Computed values

When Sn substituting for Ru at the Σ3 (111)[1-10] symmetric tilt grain boundary in CsCl-type RuAl (one solute atom per 0.62 nm²) is calculated with r²SCAN (remark: not checked against measurements), the minimum segregation energy over all sites, relative to a substitutional site in bulk RuAl (negative if bound) is -0.03 eV.